Within r2SCAN meta-GGA, Cr3Ir7 (space group C2/m) (treated as non-magnetic) is found to have a formation energy of -0.09 eV per atom. Within r2SCAN meta-GGA, Nb6IrAu (space group Pm-3) is found to have a volume of 17.4 A^3/atom.